First-principles data

diamond (Fd-3m) with Sb on 3.12% of the C sites (5.5×10²¹ cm⁻³), periodic array of neutral dopants, at the undoped r2SCAN lattice, no spin-orbit coupling | LAK on r2SCAN geometries (remark: not checked against measurements) | Fermi level above the conduction band edge (undoped host with as many electrons in jellium): 0.633 eV